First-principles data

Pd3Al7 [No. 229]
functional: MACE-MPA-0 (machine-learned potential)
remark: without LO-TO splitting
highest-frequency Γ mode without LO–TO splitting: 347 1/cm

ordered Ba0.5Ca0.5TiO3 [No. 38], at the lattice parameters of BaSrTi2O6
functional: DFT (PBEsol)
remark: doubtful
hole effective mass (harmonic mean over directions): 1.230 m_0